- AlTiZr (Cmcm, No. 63): r2SCAN resistivity × MFP, worst axis 39.4 ×10⁻¹⁶ Ω m²
- GaMn$_{6}$Sn$_{5}$Zr (P$\bar{6}$m2, No. 187): r2SCAN Fermi-level density of states g(E$_{F}$) in the presence of SOC 0.56 per eV per atom